Mn-doped ZnO (P63mc, 1.39% of Zn sites substituted, 5.9×10²⁰ cm⁻³), periodic charge-neutral doping, pristine r2SCAN lattice constants, SOC not included by r2SCAN (remark: not checked against measurements) → calculated mean position of the lowest majority-spin Mn d level in the band gap above the VBM 0.070 eV, calculated bottom of the lowest majority-spin Mn d level in the gap (above the valence band edge) 0.07 eV, calculated maximum energy of the lowest majority-spin Mn d band in the gap relative to the valence band maximum 0.080 eV, occupation of the lowest majority-spin Mn d level in the band gap 100 %, share on Mn of the lowest majority-spin Mn d level in the gap 64 %